Calculated properties

When Mg2CuAu4In (#166) is calculated with r2SCAN meta-GGA, the copper 3d occupation number per atom is 9.8, the DOS-weighted average of E − EF over occupied Cu 3d states is -2.51 eV, the gold 5d occupation number per atom is 9.8, the DOS-weighted average of E − EF over occupied Au 5d states is -5.05 eV, the indium 5s occupation number per atom is 1.5 and the DOS-weighted average of E − EF over occupied In 5s states is -6.18 eV.

When Sr2Rh3CuBi4 (P-4m2) is calculated with r²SCAN+rVV10, the bismuth 6p occupation number per atom is 3.6 and the DOS-weighted average of E − EF over occupied Bi 6p states is -3.28 eV.

We ran r²SCAN+rVV10 on TaNi2TeSe (Pnma) and found that its nickel 3d occupation number per atom is 8.8, its DOS-weighted average of E − EF over occupied Ni 3d states is -2.40 eV, its tantalum 5d occupation number per atom is 4.0, its DOS-weighted average of E − EF over occupied Ta 5d states is -3.24 eV, its tellurium 5s occupation number per atom is 1.8 and its DOS-weighted average of E − EF over occupied Te 5s states is -11.95 eV.

We ran r2SCAN meta-GGA on CrFeIr2 (Pmmm) and found that its chromium 3d occupation number per atom is 5.0, its DOS-weighted average of E − EF over occupied Cr 3d states is -2.36 eV, its iron 3d occupation number per atom is 6.5, its DOS-weighted average of E − EF over occupied Fe 3d states is -3.80 eV, its iridium 5d occupation number per atom is 8.0 and its DOS-weighted average of E − EF over occupied Ir 5d states is -3.50 eV.